First-principles data

Compound & Symmetry & Theory & Remark & Formation energy referenced to the C2/m phases of SrZn$_{2}$F$_{6}$ and SrZn$_{2}$Cl$_{6}$ [meV atom⁻¹] \\
\hline
Zn$_{2}$SrCl$_{5}$F & Cm & SevenNet-0+D3(BJ) (machine-learned potential) & doubtful: the cell and its end members may not have kept one structure & 34.30 \\